{"compound": "CaCdPb(101̄0) surface", "space_group": "P6̄2m, #189", "system": "6.7 Å thick layer", "method": "DFT (LDA)", "remark": "doubtful: it includes the strain energy of another functional's geometry", "surface energy γ [J/m²]": 1.04}
{"compound": "SrAl₂As₂(112̄0) surface", "space_group": "P6₃/mmc, #194", "system": "4.0 Å thick layer", "method": "PBEsol+D3(BJ)", "remark": "doubtful: it includes the strain energy of another functional's geometry", "surface energy γ [J/m²]": 0.94}
{"compound": "fergusonite LaNbO₄(110) surface", "system": "9.8 Å thick layer", "method": "DFT-HSE06", "surface energy γ [J/m²]": 0.95}
{"compound": "TiIr₂In(110) surface", "space_group": "P4/mmm, #123", "system": "8.4 Å thick layer", "method": "DFT-HSE06", "remark": "doubtful: it includes the strain energy of another functional's geometry", "surface energy γ [J/m²]": 2.11}
{"compound": "orthorhombic antiperovskite Ba₃GeO(100) surface", "system": "11.3 Å thick layer", "method": "MACE-MPA-0 (machine-learned potential)", "surface energy γ [J/m²]": 0.31}
{"compound": "Ag7Cu2", "space_group": "C2/m", "system": "(100) surface, 8.6 Å film", "method": "BEEF-vdW", "remark": "doubtful: it includes the strain energy of another functional's geometry", "surface energy γ [J/m²]": 1.00}
{"compound": "La3PAs2", "space_group": "Immm", "system": "(001) surface, 6.4 Å film", "method": "SevenNet-l3i5 (machine-learned potential)", "surface energy γ [J/m²]": 1.05}
{"compound": "GaAl₃PSb₃(112̄0) surface", "space_group": "R3m, #160", "system": "4.2 Å thick layer", "method": "DFT-HSE06", "remark": "doubtful: it includes the strain energy of another functional's geometry", "surface energy γ [J/m²]": 0.46}
{"compound": "Ag₅Al₄(100) surface", "space_group": "I4/mmm, #139", "system": "8.7 Å thick layer", "method": "EAM (force field)", "surface energy γ [J/m²]": 1.13}
{"compound": "Y₃FeAl₃Sn₂(101̄0) surface", "space_group": "P6̄2m, #189", "system": "12.4 Å thick layer", "method": "mBEEF", "remark": "doubtful: it includes the strain energy of another functional's geometry", "surface energy γ [J/m²]": 1.12}
{"compound": "PdAg₃(101̄0) surface", "space_group": "P6₃/mmc, #194", "system": "9.8 Å thick layer", "method": "DFT-r2SCAN", "surface energy γ [J/m²]": 1.05}
{"compound": "Yb₃Co(100) surface", "space_group": "Pnma, #62", "system": "14.3 Å thick layer", "method": "TM", "remark": "doubtful: it includes the strain energy of another functional's geometry", "surface energy γ [J/m²]": 1.04}